DFT results

- ThCo₂Ge₂ (I4/mmm, #139): r2SCAN G-modulus 75 GPa, tensile modulus 192 GPa
- CoTe₇Se₈O₃₂ (P1, #1): r2SCAN G-modulus 25 GPa, tensile modulus 60 GPa
- Hf₄Zr₃N₈ (C2/m, #12): LDA G-modulus 181 GPa, tensile modulus 440 GPa
- K₃Ta(O₂)₄ (I4̄2m, #121): r²SCAN+rVV10 G-modulus 21 GPa, tensile modulus 54 GPa
- Bi2OSe2 (P4/nmm): r²SCAN+D4 G-modulus 23 GPa, tensile modulus 63 GPa
- hexagonal YMnO₃ (P6₃cm, #185): r2SCAN G-modulus 77 GPa, tensile modulus 201 GPa
- Zr5Sn3O (P63/mcm): r2SCAN G-modulus 67 GPa, tensile modulus 172 GPa
- Li3Rh2Ga (P-3m1): r2SCAN G-modulus 36 GPa, tensile modulus 91 GPa
- Fe₅In₂Si (I4/mmm, #139): r2SCAN G-modulus 43 GPa, tensile modulus 115 GPa
- CaCdO₂ (R3̄m, #166): r2SCAN G-modulus 60 GPa, tensile modulus 156 GPa
- YScZn (P4/nmm, #129): r2SCAN G-modulus 38 GPa, tensile modulus 94 GPa
- Tb₄Ir₇Ge₆ (Im3̄m, #229): r2SCAN G-modulus 104 GPa, tensile modulus 260 GPa
- Sc₇Sb₂Te₂ (Imm2, #44): r²SCAN+rVV10 G-modulus 36 GPa, tensile modulus 94 GPa
- La3InTe2 (Immm): r2SCAN G-modulus 26 GPa, tensile modulus 67 GPa
- Ni₄GaGe (Cmcm, #63): r2SCAN G-modulus 60 GPa, tensile modulus 163 GPa
- Y₂Mo₄O₁₅ (P2₁/c, #14): r2SCAN G-modulus 28 GPa, tensile modulus 71 GPa